With r2SCAN meta-GGA, we obtain for the Os_Ta defect in TaN (P-62m, No. 189) (lowest-energy inequivalent site) a Bader charge of Os of 0.07 e, a magnetic moment of Os of 0 μB, a relaxation volume of -0.3 Å³, a shortest Os-N distance of 2.06 Å and a shortest Os-Ta distance of 2.46 Å.

Calculations on vacancy-assisted Os migration in ZrC (Fm-3m, No. 225) (substituting for C, as a complex with a vacant C site) with r2SCAN meta-GGA yield a Bader charge of Os (at the transition state) of -0.73 e, a magnetic moment of Os (at the transition state) of 0 μB, a relaxation volume (at the transition state) of 21.6 Å³, a shortest Os-C distance (at the transition state) of 1.99 Å and a shortest Os-Zr distance (at the transition state) of 2.29 Å.